First-principles data

Q: What does HSE06 give for the (010) surface plane of Ag2Au6Ge (space group Cmmm) (7.0 Å thick layer) (remark: doubtful: it includes the strain energy of another functional's geometry)?
A: The specific surface energy is 0.90 J/m².

Task: estimate the r2SCAN result for the (10-10) surface plane of InPd2Sr (space group R-3m) (8.0 Å thick layer).
Answer: specific surface energy 0.99 J/m²

Task: estimate the WC result for the (110) surface plane of L21 GaNbNi2 (8.4 Å thick layer) (remark: doubtful: it includes the strain energy of another functional's geometry).
Answer: specific surface energy 2.05 J/m²

Task: estimate the EAM (force field) result for the (110) surface plane of PtTa (space group P4/mmm) (9.9 Å thick layer).
Answer: specific surface energy 2.00 J/m²

Task: estimate the PBEsol result for the (101) surface plane of SrHF (strontium hydride fluoride) (space group P4/nmm) (13.3 Å thick layer).
Answer: specific surface energy 0.36 J/m²

Q: What does HSE06 give for the (11-20) surface plane of AuLa2Si2Zn (space group P-6m2) (8.5 Å thick layer) (remark: doubtful: it includes the strain energy of another functional's geometry)?
A: The specific surface energy is 1.27 J/m².

Q: What does EAM (force field) give for the (010) surface plane of Co6FeNi2 (space group Immm) (11.0 Å thick layer)?
A: The specific surface energy is 2.22 J/m².

Task: estimate the PBEsol result for the (010) surface plane of V9W (space group P2_1/m) (6.3 Å thick layer).
Answer: specific surface energy 2.83 J/m²

Q: What does PBEsol give for the (100) surface of RbO4I (space group I41/a) (9.0 Å film)?
A: The specific surface energy is 0.27 J/m².

Q: What does HSEsol give for the (110) surface plane of η-trimanganese dinitride (4.0 Å thick layer) (remark: not the ground state; doubtful: it includes the strain energy of another functional's geometry)?
A: The specific surface energy is 0.80 J/m².

Q: What does r2SCAN give for the (0001) surface of ScAl2Si2 (space group P-3m1) (18.5 Å film)?
A: The specific surface energy is 1.00 J/m².

Task: estimate the r2SCAN+D4 result for the (100) surface plane of AsGa2InSb2 (space group Imm2) (8.6 Å thick layer).
Answer: specific surface energy 0.64 J/m²